Relaxed structures from a DFT study of the etch step (*Si)2SiBr2 + Br(g) → (*Si)SiBr3 + *Si• (Br• breaking the Si-Si back bond; once the site has reacted with 1 HBr) on Si(111), with one H on each top Si atom

They can include metastable forms and reference structures, such as a clean host or a free molecule. Learned potentials proposed many of the starting structures, and made any amorphous part.

A slab (Br3H18Si54, net moment 1 μB), relaxed in r2SCAN+rVV10 with the first 27 atoms held:
75
Lattice="11.531 0 0 -5.7655 9.9861 0 0 0 27.5" pbc="T T F"
H 1.922 1.11 6
H 5.765 1.11 6
H 9.609 1.11 6
H 0 4.438 6
H 3.844 4.438 6
H 7.687 4.438 6
H -1.922 7.767 6
H 1.922 7.767 6
H 5.766 7.767 6
Si 1.922 1.11 7.496
Si 5.765 1.11 7.496
Si 9.609 1.11 7.496
Si 0 4.438 7.496
Si 3.844 4.438 7.496
Si 7.687 4.438 7.496
Si -1.922 7.767 7.496
Si 1.922 7.767 7.496
Si 5.766 7.767 7.496
Si 0 0 8.28
Si 3.844 0 8.28
Si 7.687 0 8.28
Si -1.922 3.329 8.28
Si 1.922 3.329 8.28
Si 5.766 3.329 8.28
Si -3.844 6.657 8.28
Si 0 6.657 8.28
Si 3.844 6.657 8.28
Si 9.607 3.32 10.606
Si 3.848 6.645 10.632
Si -3.841 6.673 10.598
Si 0.014 6.667 10.602
Si 1.926 9.978 10.625
Si 5.762 9.976 10.624
Si 3.849 0.06 10.686
Si 1.931 3.325 10.654
Si 5.754 3.333 10.656
Si -1.915 5.556 11.307
Si -0.006 2.211 11.389
Si 7.688 2.213 11.391
Si 1.919 5.542 11.423
Si 5.79 5.559 11.409
Si -3.835 8.879 11.397
Si 0 8.873 11.403
Si 3.844 8.86 11.417
Si 3.842 2.293 11.62
Si -1.928 5.535 13.607
Si -0.032 2.175 13.723
Si 7.693 2.183 13.726
Si -3.863 8.781 13.733
Si 0.028 8.78 13.74
Si 1.843 5.496 13.757
Si 5.82 5.516 13.756
Si 3.841 8.823 13.769
Si 3.821 2.075 14.13
H 4.576 4.782 14.156
Si 9.595 1.062 14.51
Si -0.088 4.398 14.458
Si 7.762 4.407 14.457
Si -1.917 7.703 14.488
Si 1.946 7.681 14.545
Si 5.755 7.708 14.542
Si 1.793 0.966 14.555
Si 5.866 0.974 14.556
H -0.33 4.462 15.922
H 8.024 4.475 15.918
H 1.531 0.876 16.017
H 6.123 0.894 16.02
H 9.6 1.099 16.004
H -1.924 7.636 15.981
H 1.916 7.721 16.038
H 5.787 7.744 16.035
Si 3.832 3.019 16.382
Br 2.121 4.216 17.14
Br 5.587 4.157 17.13
Br 3.816 1.183 17.677

A slab (Br3H18Si54, net moment 1 μB), relaxed in r2SCAN+rVV10 with the first 27 atoms held:
75
Lattice="11.531 0 0 -5.7655 9.9861 0 0 0 27.5" pbc="T T F"
H 1.922 1.11 6
H 5.765 1.11 6
H 9.609 1.11 6
H 0 4.438 6
H 3.844 4.438 6
H 7.687 4.438 6
H -1.922 7.767 6
H 1.922 7.767 6
H 5.766 7.767 6
Si 1.922 1.11 7.496
Si 5.765 1.11 7.496
Si 9.609 1.11 7.496
Si 0 4.438 7.496
Si 3.844 4.438 7.496
Si 7.687 4.438 7.496
Si -1.922 7.767 7.496
Si 1.922 7.767 7.496
Si 5.766 7.767 7.496
Si 0 0 8.28
Si 3.844 0 8.28
Si 7.687 0 8.28
Si -1.922 3.329 8.28
Si 1.922 3.329 8.28
Si 5.766 3.329 8.28
Si -3.844 6.657 8.28
Si 0 6.657 8.28
Si 3.844 6.657 8.28
Si 9.607 3.307 10.63
Si -0.001 6.647 10.606
Si -3.807 6.662 10.591
Si 3.851 6.655 10.626
Si 1.924 9.983 10.623
Si 5.76 9.983 10.624
Si 3.847 0.077 10.664
Si 1.928 3.323 10.659
Si 5.756 3.333 10.658
Si -3.826 8.877 11.34
Si -0.014 8.868 11.344
Si 0.001 2.208 11.437
Si 7.679 2.21 11.428
Si -1.912 5.529 11.388
Si 1.924 5.545 11.41
Si 5.81 5.572 11.36
Si 3.841 8.869 11.418
Si 3.84 2.302 11.628
Si -1.94 5.496 13.725
Si 1.827 5.548 13.735
Si 5.814 5.555 13.685
Si -3.845 8.789 13.651
Si -0.023 8.802 13.655
Si -0.01 2.167 13.794
Si 7.66 2.174 13.783
Si 3.829 8.845 13.77
H 4.544 4.822 13.973
Si 3.807 2.161 14.153
Si 9.587 1.073 14.543
Si -0.031 4.396 14.533
Si 7.675 4.401 14.518
Si -1.93 7.714 14.469
Si 1.888 7.745 14.5
Si 5.773 7.744 14.491
Si 1.845 0.933 14.559
Si 5.798 0.959 14.551
H 1.682 0.632 16.004
H 5.982 0.669 15.995
H 9.587 1.073 16.038
H -0.091 4.488 16.018
H 7.708 4.477 16.007
H -1.933 7.766 15.963
H 1.782 7.82 15.985
H 5.889 7.804 15.976
Si 3.772 3.456 16.307
Br 3.814 5.676 16.619
Br 1.986 2.9 17.532
Br 5.504 2.843 17.586

A slab (Br3H18Si54, net moment 1 μB), relaxed in r2SCAN+rVV10 with the first 27 atoms held:
75
Lattice="11.531 0 0 -5.7655 9.9861 0 0 0 27.5" pbc="T T F"
H 1.922 1.11 6
H 5.765 1.11 6
H 9.609 1.11 6
H 0 4.438 6
H 3.844 4.438 6
H 7.687 4.438 6
H -1.922 7.767 6
H 1.922 7.767 6
H 5.766 7.767 6
Si 1.922 1.11 7.496
Si 5.765 1.11 7.496
Si 9.609 1.11 7.496
Si 0 4.438 7.496
Si 3.844 4.438 7.496
Si 7.687 4.438 7.496
Si -1.922 7.767 7.496
Si 1.922 7.767 7.496
Si 5.766 7.767 7.496
Si 0 0 8.28
Si 3.844 0 8.28
Si 7.687 0 8.28
Si -1.922 3.329 8.28
Si 1.922 3.329 8.28
Si 5.766 3.329 8.28
Si -3.844 6.657 8.28
Si 0 6.657 8.28
Si 3.844 6.657 8.28
Si 3.859 0.007 10.602
Si 7.682 0.008 10.625
Si 11.523 0.003 10.606
Si 5.757 3.338 10.632
Si 9.598 3.331 10.624
Si -3.83 6.651 10.599
Si 1.923 3.338 10.653
Si 0.054 6.631 10.686
Si 3.841 6.646 10.656
Si -3.832 8.878 11.307
Si -0.01 2.217 11.388
Si 3.838 2.219 11.423
Si 7.674 2.227 11.417
Si -1.916 5.554 11.398
Si 5.786 5.563 11.411
Si -0.003 8.878 11.403
Si 3.84 8.88 11.39
Si 1.985 5.508 11.619
Si -3.857 8.877 13.608
Si -0.054 2.214 13.721
Si -2.009 5.578 13.734
Si -0.069 8.949 13.74
Si 3.816 8.897 13.725
Si 3.76 2.175 13.756
Si 7.642 2.243 13.769
Si 5.77 5.608 13.759
Si 1.791 5.598 14.129
H 4.517 4.897 14.165
Si 1.842 1.054 14.458
Si 9.563 1.118 14.508
Si 5.705 1.172 14.545
Si 7.638 4.457 14.542
Si -1.974 7.801 14.489
Si 5.776 7.845 14.458
Si -0.184 4.399 14.555
Si 1.856 7.919 14.555
H 1.777 0.815 15.923
H 5.966 8.039 15.919
H 5.724 1.124 16.037
H 9.598 1.104 16.003
H -0.392 4.214 16.017
H 7.684 4.466 16.035
H -2.034 7.829 15.982
H 1.916 8.182 16.018
Si 2.615 5.138 16.379
Br 2.797 3.059 17.139
Br 4.474 6.09 17.133
Br 1.013 6.039 17.672
